crystal & symmetry & system & functional & result \\
\hline
Ta$_2$AlC & P6$_3$/mmc & Si$_{\mathrm{i}}$ & DFT-r2SCAN & magnetic moment of Si 0 μB; relaxation volume 9.4 Å³; shortest Si-Al distance 2.33 Å; shortest Si-Ta distance 2.76 Å \\
Co & Fm-3m & solute Si on the (111) surface, unreconstructed, with the B step (close-packed, with a triangular microfacet), on the vicinal (332) surface with terraces 11.3 Å wide, one Si per 7.3 Å of step, with Si attached to the step as an adatom & r²SCAN+rVV10 on rescaled PBEsol geometries & magnetic moment of Si 0.0 μB \\